Computed values

B1 BaO
functional: optB88-vdW
calculated least direct gap: 2.07 eV
experiment: smallest direct gap 3.98 eV (NaCl type, single crystal, 2 K, direct gap at X point)

rhombohedral AgAsSe2 in R-3m
functional: r2SCANh
calculated least direct gap: 1.28 eV
experiment: AgAsSe2 (rocksalt (B1), Fm-3m): band gap 0.9 eV